Crystal  Symmetry  System  Method  Remark  Result
a-InGaZnO (In:Ga:Zn = 5:1:3)  -  Zn atom (neighbours O at 1.88, 1.90 and 1.90 Å; nearest metal Zn at 2.90 Å; 2.54 Å from the defect) at an O vacancy (charge +2; the missing O was bonded to 2 In and 2 Zn; nearest metals In at 2.4 Å, Zn at 2.5 Å, Zn at 2.5 Å, In at 2.7 Å and Zn at 3.0 Å)  LAK ΔSCF on r2SCAN geometries  not checked against measurements; a learned potential made the glass; without the cell's charged background, about 0.2 eV higher per unit of positive charge  Zn 2p core-level shift (CLS) from the mean Zn binding energy in the pristine film 0.81 eV
outward diffusion of N at the Mo(110) surface  -  the most weakly bound atom of an adsorbed layer of 5.3 N atoms/nm² (3 per cell), with the others left on the surface, from its most stable site 2.15 to 4.3 Å deep to that up to 2.15 Å deep  rev-vdW-DF2 + harmonic transition-state theory  not checked against measurements  decadic logarithm of the 200 °C rate coefficient in s⁻¹ -0.7; decadic logarithm of the 300 °C rate coefficient in s⁻¹ 1.7; decadic logarithm of the 400 °C rate coefficient in s⁻¹ 3.4
neon–phosphorus neutral-atom pair in isolation  -  lowest electronic state found, classical scattering by the repulsive part of the potential, by centre-of-mass energy  scalar-relativistic ωB97M-V  not checked against measurements  transport cross-section σ_tr at E = 100 eV 2.21 Å²; transport cross-section σ_tr at E = 300 eV 1.29 Å²; transport cross-section σ_tr at E = 1000 eV 0.547 Å²; transport cross-section σ_tr at E = 3000 eV 0.217 Å²
unimolecular decomposition ZnCl2(CO)⁻ → CO + ZnCl2⁻ in vacuum  -  -  ωB97M-V//ωB97X-D3(BJ)  not checked against measurements  dissociation energy D_0 0.38 eV
HF on GaN(10-10) with every top Ga capped by one OH and every top N capped by one H  -  coverage 1.01 per nm², intact  r2SCAN+rVV10  not checked against measurements  E_ads (negative for stable adsorption) -0.86 eV
ion-pair production in the gas phase (e + BO2 → O⁺ + BO⁻ + e)  -  -  B2GP-PLYP-D3(BJ)//ωB97X-D3(BJ)  not checked against measurements  thermodynamic threshold energy at 0 K 16.61 eV
gold (Au)  Fm-3m, No. 225  Cu_Au  PBEsol + defect scattering theory  spin-orbit coupling would change it  dilute-limit defect resistivity per at.% 0.262 μΩ cm per at.%
lithium–barium neutral-atom pair in isolation  -  lowest electronic state found, relative to the separate atoms  scalar-relativistic ωB97M-V  not checked against measurements  E_int at R = 2.4 Å 1.141 eV; E_int at R = 2.6 Å 0.737 eV; E_int at R = 2.8 Å 0.310 eV; E_int at R = 3 Å -0.001 eV
gas-phase ligand exchange Pt(MeCp)(CH3)3 + Si2H6 → PtH(MeCp)(CH3)2 + CH3SiH2SiH3  -  -  ωB97M-V//ωB97X-D3(BJ)  -  quantum tunnelling correction factor at 100 °C from the Eckart model for the highest transition state 1; quantum tunnelling correction factor at 200 °C from the Eckart model for the highest transition state 1; quantum tunnelling correction factor at 300 °C from the Eckart model for the highest transition state 1; quantum tunnelling correction factor at 400 °C from the Eckart model for the highest transition state 1
a 3-layer stack of BN in Ab Bc Ca stacking  -  sites lettered from the bottom, anions in capitals, doped by two symmetric gates, carriers at 300 K, atoms held fixed  r2SCAN+rVV10  not checked against measurements  fraction of holes in layer 1 from the bottom at p = 0.3×10¹³ cm⁻² 0.87; fraction of holes in layer 2 from the bottom at p = 0.3×10¹³ cm⁻² 0.12; fraction of holes in layer 3 from the bottom at p = 0.3×10¹³ cm⁻² 0.01
splitting of the germanium–hydrogen bond of Ge(SiH3)2(OH)–H (a cluster mimicking SiGe) by solvent water  -  3 further explicit waters, in pure water, direct path with no adduct  LC-ωPBE-D3(BJ)/SMD//B3LYP-D4  this method missed its lab check; the change with temperature is unreliable; ωB97M-V's barriers for Ge and SiGe are far above those from measured etch rates  log10 of the pseudo-first-order Eyring rate constant per bond in s⁻¹ at 80 °C in pure water -13.1; log10 of the pseudo-first-order Eyring rate constant per bond in s⁻¹ at 160 °C in pure water -9.8
a-InGaZnO (In:Ga:Zn = 4:2:3)  -  In atom (neighbours O at 2.06, 2.06 and 2.11 Å; H at 1.73 Å; nearest metal Zn at 3.17 Å; 1.73 Å from the defect) at an O vacancy holding two H (charge 0; as two H on metals; the missing O was bonded to 4 In; nearest metals In at 2.1 Å, In at 2.2 Å, In at 2.6 Å, In at 2.6 Å and In at 3.3 Å)  r2SCAN ΔSCF  not checked against measurements; a learned potential made the glass  In 3d core-level shift (CLS) from the mean In binding energy in the pristine film 0.01 eV